First-principles data

formula  case  theory  remark  result
a-HfO$_{2}$ slab with 6.7 surface OH per nm²  reaction O-H* + Hf(OtBu)4 → O-Hf(OtBu)3* + tBuOH (Hf(OtBu)4 = tetrakis(tert-butoxo)hafnium) at a full inhibitor layer of butanethiol (bound by BuSH + OH* → C4H9S* + H2O; 3.3 per nm²), 10 Pa gas pressure, 1.19 nm² cell  transition-state theory on rev-vdW-DF2//r²SCAN+rVV10  not checked against measurements; a surface atom is drawn up, over an unknown barrier; an unconfirmed saddle; one patch of a glass that a learned potential made; with estimated vibrations  log k$_{b}$ (base 10, backward reaction, s⁻¹) at 250 °C 10.4; log10 of the reactive sticking coefficient at 250 °C -19.6
N_O defect in a-In-Ga-O (In/Ga = 3/1)  first shell of the O site before the defect is introduced: Ga at 1.91 Å, In at 2.20, 2.21 and 2.33 Å  DFT-r2SCAN  a learned potential made the glass; not checked against measurements, and a related check on crystals missed; a single hole may be bound too weakly; one site in one model  donor ionization energy (0/+) 0.26 eV; E$_{c}$ − ε(-/0) 0.94 eV; ε(0/+) − E$_{v}$ 1.05 eV; acceptor ionization energy (-/0) 0.37 eV
(41$\bar{5}$2) twin interface in Ru (hcp)  -  DFT-PBEsol  not checked against measurements  work of separation 5.10 J m-2
bare NiAl(110) surface  Ge atom (in GeH3; bonded to 3 H, and to 2 Ni of the surface) of reacted GeH4 (split into GeH3 (on Ni) and H (on Ni)), adsorbate coverage of 1.08 per nm²  RPBE ΔSCF on r²SCAN+rVV10 geometries  not checked against measurements; a 3p hole stands in for the 3d one; other products may be lower  E$_{B}$(Ge 3d5/2) + Φ(adsorbate-free surface) − E$_{B}$(Ge 3d5/2 of Ge bonded to 4 H in gas-phase GeH$_{4}$) -2.68 eV